Relaxed structures from a DFT study of Sc on Si's site next to Sc on Si's site in SiC (P63mc); 4H polytype, on the quasi-cubic site of Si and the quasi-cubic site of Si

They can include metastable forms, forms that only their symmetry keeps from distorting, and reference structures, such as a clean host or a free molecule. Many lattices were held, and may come from another functional. Learned potentials proposed many of the starting structures, and made any amorphous part.

A supercell with the defect (80 C, 2 Sc and 78 Si atoms, charge -1, net moment 1 μB), relaxed in HSE06:
160
Lattice="-6.1558 10.6622 0 7.6948 -2.6655 -10.0772 -12.3116 -5.3311 0" pbc="T T T"
Si 0.007 0.005 -10.075
Si -1.433 2.629 -10.062
Si 4.613 2.644 -10.076
C -6.159 -5.326 -8.186
C -3.085 -5.33 -8.187
C -7.695 -2.67 -8.184
C -4.617 -2.661 -8.188
C -1.538 -2.66 -8.186
C 1.536 -2.666 -8.191
C 4.615 -2.665 -8.186
C -9.228 0 -8.191
C -6.154 0 -8.191
C -3.075 0.006 -8.188
C 0.002 0.005 -8.186
C 3.075 -0.004 -8.188
C -10.779 2.664 -8.188
C -7.697 2.666 -8.2
C -1.527 2.668 -8.179
C 1.545 2.666 -8.187
C -6.16 5.335 -8.195
C 0.005 5.33 -8.186
C -4.615 2.673 -8.003
C -3.08 5.328 -8.014
Si -4.623 -6.221 -7.563
Si -6.153 -3.553 -7.556
Si -0.001 -3.558 -7.561
Si -3.079 -3.55 -7.564
Si -7.691 -0.887 -7.564
Si -4.615 -0.882 -7.561
Si -1.541 -0.885 -7.559
Si 1.534 -0.895 -7.56
Si 4.615 -0.892 -7.559
Si -9.232 1.778 -7.567
Si 3.077 1.772 -7.559
Si -7.69 4.441 -7.573
Si 1.542 4.445 -7.558
Si -0.005 7.104 -7.558
Si -6.153 1.781 -7.536
Si -3.081 1.786 -7.532
Si 0.006 1.778 -7.547
Si -4.619 4.445 -7.5
Si -1.542 4.448 -7.529
Si -3.082 7.101 -7.536
C -7.698 -6.218 -5.663
C -9.24 -3.558 -5.67
C -6.154 -3.553 -5.657
C -3.079 -3.552 -5.667
C -10.769 -0.889 -5.661
C -7.696 -0.888 -5.673
C -4.616 -0.884 -5.662
C -1.54 -0.89 -5.664
C 1.53 -0.892 -5.667
C -12.315 1.774 -5.662
C -9.234 1.775 -5.672
C 0.004 1.775 -5.655
C -10.777 4.442 -5.667
C -7.684 4.434 -5.682
C -6.154 7.105 -5.664
C -6.173 1.768 -5.645
C -3.059 1.775 -5.638
C -1.522 4.433 -5.632
C -4.632 4.453 -5.609
C -3.083 7.126 -5.643
Si -7.703 -2.661 -5.058
Si -10.77 2.662 -5.051
Si -9.215 5.32 -5.079
Si -6.161 -5.333 -5.037
Si -10.772 -2.665 -5.037
Si -4.614 -2.657 -5.036
Si -1.532 -2.668 -5.049
Si -12.306 0 -5.028
Si -9.23 0.002 -5.043
Si -6.16 0.003 -5.042
Si -3.072 0.007 -5.037
Si -0.003 -0.002 -5.037
Si 3.067 -0.004 -5.049
Si -7.695 2.663 -5.041
Si -4.619 2.664 -5.043
Si -1.53 2.664 -5.019
Si -6.157 5.332 -5.027
Si -3.077 5.335 -5.039
Si -4.619 7.998 -5.033
Si -1.545 7.996 -5.04
C -9.253 -5.339 -3.172
C -7.715 -2.656 -3.191
C -9.231 0.003 -3.154
C -6.157 0.009 -3.166
C -3.077 0.009 -3.16
C -13.859 2.655 -3.164
C -10.758 2.66 -3.171
C -7.69 2.666 -3.154
C -9.193 5.311 -3.215
C -7.682 7.989 -3.166
C -10.779 -2.666 -3.148
C -4.614 -2.651 -3.124
C -12.305 0.005 -3.14
C -0.009 -0.003 -3.148
C -4.616 2.659 -3.146
C -1.536 2.667 -3.136
C -12.325 5.321 -3.13
C -6.152 5.33 -3.142
C -3.074 5.327 -3.145
C -4.617 7.994 -3.146
Si -10.721 6.189 -2.62
Si -10.783 -4.444 -2.518
Si -7.743 -4.413 -2.538
Si -12.314 -1.772 -2.512
Si -9.244 -1.771 -2.516
Si -6.205 -1.756 -2.536
Si -3.032 -1.753 -2.522
Si -13.852 0.884 -2.514
Si -10.765 0.891 -2.514
Si -7.693 0.893 -2.52
Si -4.617 0.884 -2.522
Si -1.542 0.893 -2.51
Si -12.311 3.502 -2.529
Si -15.386 3.553 -2.526
Si -9.225 3.551 -2.538
Si -6.15 3.552 -2.52
Si -3.08 3.551 -2.517
Si -7.682 6.218 -2.529
Si -4.608 6.217 -2.519
Si -6.15 8.883 -2.514
C -10.543 6.059 -0.811
C -6.373 -1.659 -0.707
C -12.311 3.328 -0.704
C -14.066 6.351 -0.716
C -9.042 8.99 -0.693
C -10.825 -4.439 -0.623
C -12.33 -1.765 -0.619
C -9.308 -1.739 -0.622
C -13.872 0.852 -0.62
C -10.76 0.873 -0.62
C -7.715 0.923 -0.625
C -4.624 0.878 -0.625
C -1.538 0.924 -0.617
C -9.223 3.534 -0.635
C -3.092 3.542 -0.62
C -15.372 3.559 -0.63
C -6.149 3.555 -0.622
C -7.638 6.224 -0.628
C -4.597 6.219 -0.622
C -6.111 8.885 -0.62
Sc -12.373 5.315 -0.053
Sc -10.798 8.001 -0.074
Si -13.856 -2.652 0
Si -10.807 -2.66 -0.003
Si -7.783 -2.623 -0.023
Si -12.313 0.003 -0.004
Si -9.244 0.008 0
Si -6.19 0.02 -0.01
Si -3.057 0.016 -0.007
Si -0.022 0.001 -0.002
Si -13.85 2.623 -0.014
Si -10.773 2.637 -0.009
Si -16.903 2.667 -0.004
Si -4.621 2.652 -0.003
Si -6.123 5.33 0
Si -15.435 5.351 -0.02
Si -7.654 8.013 -0.007
